Simulation summary

When NaMgNpCl6 in #163 is calculated with r2SCAN+rVV10, the VB1–VB2 splitting in the spin channel of the VBM is 0.00 eV and the ΔE to VB top of opposite spin is 2.47 eV.
We ran r2SCAN+rVV10 on Rb2PuBr6 in #128 and found that its effective mass of conduction electrons within the a–b plane is 21 m0 and its conduction-band effective mass along c is 12 m0.
We ran r2SCAN+rVV10 on La4As2PS in #10 and found that its mean Bader charge on lanthanum atoms is 1.67 e, its mean Bader charge on arsenic atoms is -1.72 e, its mean Bader charge on phosphorus atoms is -1.78 e and its mean Bader charge on sulfur atoms is -1.46 e.
We ran r²SCAN on Ti2InC in #166 and found that its Ti-site V_zz is 2.73 ×10²¹ V/m², its η_Q(Ti) is 0.00, its magnitude of the Ti quadrupole coupling constant is 16.3 MHz, its frequency of the uppermost Ti NQR line is 3.50 MHz, its In-site V_zz is -25.2 ×10²¹ V/m² and its η_Q(In) is 0.00.
We ran HSE on CuNbO3F in #2 and found that its largest absolute integrated magnetization in any Cu atomic sphere is 0.77 μ_B and its largest absolute integrated magnetization in any O atomic sphere is 0.11 μ_B.
When Te4O9 in #148 is calculated with r2SCAN+rVV10, the mean Bader charge on tellurium atoms is 2.75 e and the mean Bader charge on oxygen atoms is -1.22 e.
When Rh4Pt4In in #139 is calculated with r²SCAN, the stiffness coefficient c11 is 375 GPa, the stiffness coefficient c12 is 158 GPa, the stiffness coefficient c13 is 191 GPa, the stiffness coefficient c33 is 325 GPa, the stiffness coefficient c44 is 126 GPa and the stiffness coefficient c66 is 74.3 GPa.
When La6SnAs4 in #63 is calculated with r2SCAN+rVV10, the La–As nearest-neighbor distance is 2.98 Å and the La–Sn nearest-neighbor distance is 3.24 Å.
We ran r2SCAN+rVV10 on C8H8N2O3 in #2 and found that its electron occupation of the 2p subshell per carbon atom is 2.6, its occupied C 2p band centre relative to the VBM is -4.91 eV, its electron occupation of the 1s subshell per hydrogen atom is 0.6, its occupied H 1s band centre relative to the VBM is -6.39 eV, its electron occupation of the 2p subshell per oxygen atom is 4.8 and its occupied O 2p band centre relative to the VBM is -3.04 eV.
When La2PdZn3 in #25 is calculated with r²SCAN, the E_f is -0.5 eV atom⁻¹.
When YAg3Cl6 in #148 is calculated with r2SCAN+rVV10, the m_e* (DOS) is 0.39 m0, the effective density of states in the conduction band at 300 K is 6e+18 cm^-3, the energy offset of the second conduction band from the first is 1.02 eV, the m_h* is 3.7 m0, the hole DOS mass m_dh is 13 m0 and the effective density of states at the valence band edge at 300 K is 1.2e+21 cm^-3.
When BaCuGe in P213 is calculated with r²SCAN, the electron occupation of the 5p subshell per barium atom is 6.0, the occupied Ba 5p band center relative to the Fermi level is -13.85 eV, the electron occupation of the 3d subshell per copper atom is 9.7, the occupied Cu 3d band center relative to the Fermi level is -3.26 eV, the electron occupation of the 4s subshell per germanium atom is 1.7 and the occupied Ge 4s band center relative to the Fermi level is -8.38 eV.
When V4O5F7 in #1 is calculated with r2SCAN+U, the V–O nearest-neighbor distance is 1.60 Å and the V–F nearest-neighbor distance is 1.91 Å.
When BaCuF5 in Immm is calculated with r²SCAN, the first-order pressure coefficient of the electronic gap is -36.9 meV/GPa, the calculated volume deformation potential of the band gap a_V is 1.91 eV, the calculated volume deformation potential of the minimum direct band gap is 1.85 eV and the bulk modulus is 51.7 GPa.
When Ba5Ga5Sb in #187 is calculated with r²SCAN, the DOS at E_F is 0.23 per eV per atom.
We ran r2SCAN+U on K2SrNi(NO2)6 in #202 and found that its bulk modulus is 38 GPa.
When VPt2Zn in #139 is calculated with r²SCAN, the average volume per atom is 14 Å^3/atom.
When Li5AgS3 in #15 is calculated with r²SCAN, the m_e* (DOS) is 0.35 m0, the effective density of states in the conduction band at 300 K is 5.3e+18 cm^-3, the energy offset of the second conduction band from the first is 0.38 eV, the m_h* is 0.92 m0, the hole DOS mass m_dh is 1.7 m0 and the effective density of states at the valence band edge at 300 K is 5.5e+19 cm^-3.
When beta-LiFePO4 is calculated with r2SCAN+U, the stiffness coefficient c44 is 68.3 GPa, the stiffness coefficient c55 is 50.1 GPa and the stiffness coefficient c66 is 45.9 GPa.
When Cs2PuI2Br4 in #139 is calculated with r2SCAN+rVV10, the E above hull is 24 meV/atom, the E_coh is 3.30 eV atom⁻¹, the ρ_calc is 5.05 g/cm³ and the SOC-corrected formation energy is -1.743 eV atom⁻¹.
When Sr3Pa2ZrN6 in #12 is calculated with r²SCAN, the average atomic basin volume of strontium from Bader analysis is 17.4 Å3, the average atomic basin volume of protactinium from Bader analysis is 17.3 Å3, the average atomic basin volume of zirconium from Bader analysis is 12.5 Å3 and the average atomic basin volume of nitrogen from Bader analysis is 15.4 Å3.
We ran r²SCAN on BiScGeO5 in #15 and found that its energy separation between the two highest valence bands is 0.32 eV.
We ran r²SCAN on PaReAl2 in #11 and found that its abs. cross section per particle volume (small sphere in water, 400–700 nm) is 11 μm²/μm³ and its abs. cross section per particle volume (small sphere in water, 700–1350 nm) is 3.9 μm²/μm³.
When ZrNb2C2 in #71 is calculated with r²SCAN, the mean Bader charge on zirconium atoms is 1.65 e, the mean Bader charge on niobium atoms is 1.21 e and the mean Bader charge on carbon atoms is -2.03 e.
When Tl2YPuS4 in #10 is calculated with r2SCAN+rVV10, the largest magnetic moment from the spin density integrated over an atomic sphere is 4.70 μ_B.
When NiPt in P2 is calculated with r²SCAN, the mean Bader charge on nickel atoms is 0.33 e and the mean Bader charge on platinum atoms is -0.33 e.
When Sr2PdCuAs4 in #38 is calculated with r²SCAN, the unscreened Drude ħω_p is 4.83 eV, the smallest eigenvalue of the unscreened plasma frequency tensor is 2.14 eV, the lowest plasmon energy ħω_pl is 14.12 eV, the plasmonic FOM (−Re ε/Im ε) at 633 nm is 0.17, the fraction of incident sunlight absorbed by an opaque specimen is 45 % and the daylight transmittance of a 10 nm film is 48 %.
When La2Ni2Te in #187 is calculated with r2SCAN+rVV10, the mean Bader charge on lanthanum atoms is 1.48 e, the mean Bader charge on nickel atoms is -0.86 e and the mean Bader charge on tellurium atoms is -1.25 e.
When C13H13N in #4 is calculated with r2SCAN+rVV10, the electron effective mass is 18.00 m0.
When Fr2PdF5 in P4/mmm is calculated with r2SCAN shifted to the HSE06 gap, the n(E ⊥ c) at 589 nm is 1.60 and the n_c(589 nm) is 2.51.
When ZrNi2Pt in #119 is calculated with r²SCAN, the Zr-site V_zz is -4.69 ×10²¹ V/m², the η_Q(Zr) is 0.00, the magnitude of the Zr quadrupole coupling constant is 20.0 MHz and the frequency of the uppermost Zr NQR line is 5.99 MHz.
We ran r²SCAN on BaTiF6 in #225 and found that its bulk-to-shear modulus ratio is 2.98, its compressional wave velocity is 4.80 km/s, its transverse acoustic velocity is 2.31 km/s, its mean sound speed is 2.60 km/s, its Debye characteristic temperature is 275 K and its amorphous limit of the lattice thermal conductivity is 0.66 W/(m K).